Computed values

Formula & Space group & System & Method & Result \\
\hline
ZnInAlTe4 & I-4 & temperature: 300 & DFT (r2SCAN) & lattice thermal conductivity along c at 300 K by the Boltzmann equation in r2SCAN 4.05 W/(m K) \\
Li2CdSnS4 & Pmn21 & temperature: 300, mass of: Li, mass: 63.5 & Boltzmann equation in the hybrid HSE06, with Li's mass set to 63.5 & share of the lattice thermal conductivity that is tunnelling between modes at 300 K by the Boltzmann equation in HSE06, with one element's mass changed 2.59 %; share of the heat-carrying phonons' scattering that is by four-phonon collisions at 300 K by the Boltzmann equation in HSE06, with one element's mass changed 12.8 %; free path beyond which half of the heat is carried at 300 K by the Boltzmann equation in HSE06, with one element's mass changed 121.5 nm; lattice thermal conductivity along a at 300 K by the Boltzmann equation in HSE06, with one element's mass changed 6.19 W/(m K); lattice thermal conductivity along b at 300 K by the Boltzmann equation in HSE06, with one element's mass changed 3.57 W/(m K); lattice thermal conductivity along c at 300 K by the Boltzmann equation in HSE06, with one element's mass changed 5.62 W/(m K) \\
Y3ZrN4 & R-3m & (01-18) surface & DFT (r2SCAN) & surface energy 1.22 J/m² \\
tetragonal W8Ti7 & P4_2/mnm & - & r2SCAN, with independent particles & film's extinction coefficient k at 193 nm 2.70; film's refractive index n at 193 nm 1.17; thickness for an optical density of 3 at 193 nm 41 nm \\
monoclinic Zn3Na2F8 & C2/m & - & DFT (r2SCAN) & volume 12.9 Å³ per atom \\
Nb2VC2 & C2/c & - & DFT (r2SCAN) & magnetic moment 0.00 μB per atom \\
Mn2OF3 & Imma & - & r2SCAN+U & magnetic moment 1.50 μB per atom \\
(100) cubic AgTe3 surface & Im-3m & - & DFT (r2SCAN) & surface energy 0.20 J/m² \\
rhombohedral AlInZnS4 & R3m & - & r2SCAN+rVV10 & formation energy -0.94 eV per atom \\
triclinic Te3SeO8 & P-1 & - & r2SCAN+rVV10 & magnetic moment 0.00 μB per atom \\
Zr5AlSn2 & I4/mcm & (411) surface & DFT (PBEsol) & work function 3.91 eV \\
rhombohedral AlZnAsS & R3m & - & r2SCANh & volume 21.2 Å³ per atom \\